Simulation summary

Q: What does PBE give for KCdF3 (space group Pm-3m) (on the lattice of KZnF3)?
A: The mean nearest-neighbour distance is 2.237 Å and the average distance from the Cd site to its 6 nearest neighbors is 2.066 Å.

Q: What does r2SCAN give for Zr2InB (space group P63/mmc) (strained +1.5% in shear between [11-20] and [1-100])?
A: The mean nearest-neighbour distance is 2.586 Å, the shortest bond length from B to its first coordination sphere is 2.373 Å and the largest B–ligand distance in the first coordination shell is 2.387 Å.

Task: estimate the PBE result for ordered Cd0.5Zn0.5O (space group R3m) ((0001)-plane biaxial strain: +2%, cell clamped out of plane).
Answer: mean nearest-neighbour distance 2.072 Å, shortest bond length from Cd to its first coordination sphere 2.213 Å and largest Cd–ligand distance in the first coordination shell 2.253 Å

Q: What does r2SCAN give for spinel CuTi2S4 ((001)-plane biaxial strain: +2%, cell clamped out of plane)?
A: The mean nearest-neighbour distance is 2.336 Å, the shortest bond length from Cu to its first coordination sphere is 2.284 Å and the largest Cu–ligand distance in the first coordination shell is 2.284 Å.

Task: estimate the PBEsol result for ordered Ta0.6Nb0.4C (space group Cm) (keeping the Ta3Nb2N5 lattice).
Answer: mean nearest-neighbour distance 2.212 Å and average distance from the C site to its 6 nearest neighbors 2.216 Å

Task: estimate the PBE result for Si2C3 (space group I-4m2) (strained +1.8% in shear between [110] and [001]).
Answer: mean nearest-neighbour distance 1.812 Å, shortest bond length from C to its first coordination sphere 1.705 Å and largest C–ligand distance in the first coordination shell 1.877 Å

Task: estimate the PBE result for TmLa (space group P-6m2) (+2.25% shear strain between [1-100] and [11-20]).
Answer: mean nearest-neighbour distance 3.676 Å, shortest bond length from La to its first coordination sphere 3.676 Å and largest La–ligand distance in the first coordination shell 3.769 Å

Task: estimate the PBEsol result for Ba2LaAg5Se6 (space group C2/m) (on the lattice of Ba2LaAg5S6).
Answer: mean nearest-neighbour distance 2.640 Å and Se-site bond distance averaged over the first neighbor shell 2.722 Å

Q: What does PBEsol give for W8CoNiSi2 (space group P422) ((001)-plane biaxial strain: -4.5%, cell clamped out of plane)?
A: The mean nearest-neighbour distance is 2.422 Å, the shortest bond length from Co to its first coordination sphere is 2.417 Å and the largest Co–ligand distance in the first coordination shell is 2.425 Å.

Q: What does PBE give for VTaO4 (space group R-3m) (keeping the LuTaO4 lattice)?
A: The mean nearest-neighbour distance is 2.146 Å and the average distance from the V site to its 8 nearest neighbors is 2.287 Å.

Q: What does PBEsol give for ordered Hf0.5Zr0.5Se2 (space group Cmmm) (keeping the HfTiSe4 lattice)?
A: The mean nearest-neighbour distance is 2.561 Å and the average distance from the Zr site to its 6 nearest neighbors is 2.589 Å.

Q: What does PBEsol give for CoNiSi2 (space group Pmn21) ((100)-plane biaxial strain: +3%, cell clamped out of plane)?
A: The mean nearest-neighbour distance is 2.296 Å, the shortest bond length from Si to its first coordination sphere is 2.282 Å and the largest Si–ligand distance in the first coordination shell is 2.664 Å.